Calculated properties

According to HSE06 + Boltzmann transport with a constant mean free path, YSi2 [P6/mmm] (r2SCAN structure) (remark: not checked against measurements; the lattice has imaginary phonons at 295 K in one or more functionals) has a transverse orbital magnetoresistance Δρ/ρ (averaged over three axes, with field times mean free path at 100 T nm) of 1.2 %, a transverse orbital magnetoresistance Δρ/ρ (averaged over three axes, with field times mean free path at 1000 T nm) of 34 %, a longitudinal orbital magnetoresistance Δρ/ρ (averaged over three axes, with field times mean free path at 100 T nm) of 0.86 % and a longitudinal orbital magnetoresistance Δρ/ρ (averaged over three axes, with field times mean free path at 1000 T nm) of 19 %.

At the B2GP-PLYP-D3(BJ)//ωB97X-D3(BJ) level, the gas-phase ion-pair formation e⁻ + NiH(acac) → NiH⁺ + acac⁻ + e⁻ (acac: acetylacetonato) (remark: not checked against measurements) shows a thermochemical threshold energy at 0 K of 9.36 eV.

At the HSE06 ΔSCF on r2SCAN+rVV10 geometries level, an O atom (in C9H21HfO3; bonded to C and Hf; accepting an H bond from O; one of 3 alike) of the adsorbed product of the step O-H* + Hf(OiPr)4 → O-Hf(OiPr)3* + iPrOH on α-cristobalite SiO₂ (101) with silanol number αOH = 4.9 nm⁻² (single silanols) (coverage 0.61 per nm²) (remark: its lab check passed, but had no case like this; the product may have lower forms) shows a core-level O 1s binding energy (from the vacuum level of the adsorbate-free surface, calibrated to one measured line) of 536.64 eV and a core-level O 1s binding-energy shift (relative to the substrate's own line) of -1.32 eV.

At the ωB97M-V/SMD//B3LYP-D4 level, the second transition state in the aqueous cleavage of the Hf-O bond of Hf(OH)3-OAl(OH)2(H2O) (a cluster model of doped or mixed HfO2) by HCl (3 further explicit waters, etchant at 1 mol/L, its parts already together, a path on which the metal first binds the new group; at this point: Hf-O breaks) shows a Hf-O Wiberg bond order (bond to the leaving group) of 0.10, an intrinsic atomic orbital charge on the central Hf of 1.66 e and an intrinsic atomic orbital charge on the leaving O of -0.91 e.